Calculated properties

Ti2Se (space group P4/nmm); HSE12s+SOC; density of states within about 0.2 eV of the Fermi level: 0.509 states/eV per atom
HfMo₂CN₂ (space group No. 107); HSE06 hybrid DFT; density of states within about 0.2 eV of the Fermi level: 0.249 states/eV per atom
Hf₃Si₂ (space group No. 127), (110)-plane biaxial strain: -3%; DFT-LDA; density of states within about 0.2 eV of the Fermi level: 0.683 states/eV per atom
Ti₂ZnNi₃Al₂ (space group No. 115); HSE06 hybrid DFT; density of states within about 0.2 eV of the Fermi level: 0.382 states/eV per atom
MnTeF (space group No. 156), using the MnSeF cell parameters; r2SCAN+SOC; density of states within about 0.2 eV of the Fermi level: 0.262 states/eV per atom; largest spin moment on one atom: 4.306 μB; largest orbital moment on one atom, in size: 0.011 μB
Sc₂AuO₂ (space group No. 139); optB88-vdW; density of states within about 0.2 eV of the Fermi level: 0.181 states/eV per atom
L12 NbCo₃ (space group No. 221); rVV10; density of states within about 0.2 eV of the Fermi level: 0.957 states/eV per atom; mean Fermi velocity: 2.579 10⁵ m/s
ScNi (space group No. 221); DFT-LDA; density of states within about 0.2 eV of the Fermi level: 0.643 states/eV per atom; mean Fermi velocity: 5.973 10⁵ m/s